- free-standing monolayer 1H-MoTe2 with one Te vacancy in the upper face, repeating cell of 62 sheet atoms: HSE06-D3(BJ) on r2SCAN+rVV10 geometries calculated gap between the filled and empty levels at Γ 1.37 eV